First-principles data

At the r²SCAN level, NaPdSnO4 (Imma) shows a heat of formation of -1.35 eV/atom. According to r2SCAN+rVV10, K$_{2}$Li$_{2}$PuSe$_{4}$ (C2/m, No. 12) has a heat of formation of -1.54 eV/atom. At the r2SCAN+rVV10 level, CdHgO$_{8}$Re$_{2}$ (C2/m, No. 12) shows a heat of formation of -1.52 eV/atom. At the r²SCAN level, Hf$_{3}$Pd$_{12}$Ti (P4/mmm, No. 123) shows a heat of formation of -0.81 eV/atom. According to r²SCAN, IrB (iridium monoboride) (P4/nmm, No. 129) has a heat of formation of -0.22 eV/atom. At the r2SCAN+U level, K$_{2}$MnCl$_{4}$·2H$_{2}$O (I$\bar{4}$2m, No. 121) shows a heat of formation of -1.57 eV/atom. At the r2SCAN+U level, CoFeO$_{6}$Yb$_{2}$ (C2/m, No. 12) shows a heat of formation of -2.44 eV/atom. According to r²SCAN, Be(OH)$_{2}$ (beryllium dihydroxide) (P4$_{1}$2$_{1}$2, No. 92) has a heat of formation of -1.81 eV/atom. As measured, Be(OH)2 (α) has a formation enthalpy of -1.87 eV/atom (298 K). At the r²SCAN level, Fe$_{4}$Pd$_{2}$Rh$_{5}$ (C2/m, No. 12) shows a heat of formation of -0.10 eV/atom. At the r²SCAN level, CuPdPt$_{6}$ (P4/mmm, No. 123) shows a heat of formation of -0.09 eV/atom. At the r²SCAN level, Ca2MgPd5Ga2 (P4/mbm) shows a heat of formation of -0.72 eV/atom. At the r²SCAN level, Al$_{2}$PtTi$_{6}$ (P$\bar{6}$2m, No. 189) shows a heat of formation of -0.46 eV/atom. According to r²SCAN, HgHfGeO5 (C2/c) has a heat of formation of -2.17 eV/atom. According to r²SCAN, AuBa$_{4}$Rh (P2$_{1}$/c, No. 14) has a heat of formation of -0.42 eV/atom. According to r2SCAN+rVV10, CsPrSe$_{4}$Ti (P2$_{1}$/m, No. 11) has a heat of formation of -1.72 eV/atom. At the r²SCAN level, I$_{4}$O$_{12}$PdSr (P1, No. 1) shows a heat of formation of -0.72 eV/atom.